DFT results

r²SCAN+SOC run on Nb5Mo (Cmmm), -3.6% uniaxial strain along [010], other dimensions held finished: DOS within ~0.2 eV of E_F = 1.139 states/eV per atom